Simulation summary

Crystal; Symmetry; Case; Theory; Remark; Substitution energy [eV]
AlIn6Sb7; Cm; substitutional Sn impurity at the In site (site 4 of 6), 1 in 18; GGA-PBEsol; doubtful; 0.64
IrFeYSi2; I-4m2; substitutional Co impurity at the Fe site, 1 in 5; SCAN+rVV10; doubtful: it includes the strain energy of another functional's geometry; -0.51
cubic SnNb3; -; substitutional Sb impurity at the Sn site, 1 in 8; PET-OMat-S (machine-learned potential); -; -0.39
Hg3Y; P63/mmc; substitutional Au impurity at the Hg site, 1 in 18; r2SCAN meta-GGA; -; -0.41